Simulation summary

r2SCAN+U+rVV10 run on Rb2CuI2Cl2 (Cmce) finished: mean Bader basin volume V_Bader of Rb = 27.5 Å^3, mean Bader basin volume V_Bader of Cu = 12.5 Å^3, mean Bader basin volume V_Bader of I = 53.2 Å^3, mean Bader basin volume V_Bader of Cl = 27.7 Å^3
r2SCAN+U run on monoclinic VBiSbO6 (C2/c, No. 15) finished: opposite-spin valence band edge below the VBM = 0.75 eV, energy of the other spin channel's band edge above the conduction band minimum = 0.62 eV
r²SCAN run on BaCa4Cu2N4 (P4/ncc) finished: mean Bader basin volume V_Bader of Ba = 29.5 Å^3, mean Bader basin volume V_Bader of Ca = 14.2 Å^3, mean Bader basin volume V_Bader of Cu = 22.0 Å^3, mean Bader basin volume V_Bader of N = 19.9 Å^3
r²SCAN run on tetragonal In2Ir3Mg (P4/mmm, No. 123) finished: colour parameter L* = 77, CIE 1976 a* coordinate = 0.00, CIE 1976 b* coordinate = 6, CIELAB chroma = 6